CsLaCdBr6 (P-31c, No. 163) / r2SCAN+rVV10 / absolute value of eQV_zz/h at the lanthanum nucleus: 3.38 MHz / highest NQR transition frequency for La: 0.725 MHz / Vzz(Cd): -1.27 ×10²¹ V/m² / η of the EFG at Cd: 0.00 / Vzz(Br): 10.8 ×10²¹ V/m² / η of the EFG at Br: 0.84
Li3TmBi2Se6 (C2/m) / r²SCAN / Vzz(Bi): 1.31 ×10²¹ V/m² / η of the EFG at Bi: 0.28 / absolute value of eQV_zz/h at the bismuth nucleus: 13.3 MHz / highest NQR transition frequency for Bi: 2.21 MHz
CoP (Cmc21, No. 36) / r²SCAN / average partial charge on cobalt by Bader partitioning: 0.23 e / average partial charge on phosphorus by Bader partitioning: -0.23 e
PdBr3F (C2/m, No. 12) / r²SCAN / mean Pd Bader volume: 16.5 Å3 / mean Br Bader volume: 28.5 Å3 / mean F Bader volume: 15.3 Å3
CaHfO3 (Imma) / r²SCAN / elastic stiffness constant C11: 305 GPa / elastic stiffness constant C12: 74.9 GPa / elastic stiffness constant C13: 126 GPa / elastic stiffness constant C22: 319 GPa / elastic stiffness constant C23: 104 GPa / elastic stiffness constant C33: 347 GPa
ScPSe4 (P-1, No. 2) / r2SCAN+rVV10 / mean Sc Bader volume: 11.2 Å3 / mean P Bader volume: 14.5 Å3 / mean Se Bader volume: 31.4 Å3
Tl2AtBr (R-3m, No. 166) / r2SCAN+rVV10 / mean atomic volume: 39.7 Å^3/atom
RbAlSiO4 (Pna21, No. 33) / r²SCAN / electron effective mass mn* (density of states): 0.47 m0 / effective density of states at the conduction band edge at 300 K: 8e+18 cm^-3 / spacing of the two lowest CBs: 1.77 eV / hole mass: 3.9 m0 / density of states effective mass of holes: 5.3 m0 / valence band effective density of states Nv at 300 K: 3e+20 cm^-3
Sr4AsP2 (I-42d, No. 122) / r2SCAN+rVV10 / N_4d(EF) of Sr in states/(eV·Sr atom): 0.31 / N_4s(EF) of As in states/(eV·As atom): 0.008 / N_4p(EF) of As in states/(eV·As atom): 1.81 / N_3p(EF) of P in states/(eV·P atom): 1.55
SrB4S7 (Pmn21, No. 31) / HSE / calculated E_gap: 3.87 eV
AgGe2BO6 (C2/c, No. 15) / r2SCAN + spin-orbit coupling / magnitude of the valence-band spin splitting: 0.00 meV / valence-band spin-splitting coefficient α: 0.00 eV Å / spin splitting of the conduction band: 0.00 meV / conduction band spin splitting parameter αc: 0.00 eV Å
Y2FeRuO7 (Imma, No. 74) / r2SCAN+U / Vzz(Fe): 5.22 ×10²¹ V/m² / η of the EFG at Fe: 0.86 / Vzz(Ru): 9.36 ×10²¹ V/m² / η of the EFG at Ru: 0.54 / absolute value of eQV_zz/h at the ruthenium nucleus: 104 MHz / highest NQR transition frequency for Ru: 29.7 MHz